formula & symmetry & case & functional & result \\
\hline
NbReSe4 & - & sheet & DFT-PBEsol & conduction band minimum below the vacuum level 4.1 eV \\
In3Ga4Sb4As3 & R3m & - & SevenNet-l3i5 (machine-learned potential) & G_VRH 17.08 GPa; Young's modulus (Voigt–Reuss–Hill average) 44.67 GPa; elastic stiffness coefficient c11 61.58 GPa; elastic stiffness coefficient c12 26.15 GPa; elastic stiffness coefficient c13 25.51 GPa; elastic stiffness coefficient c33 71.22 GPa \\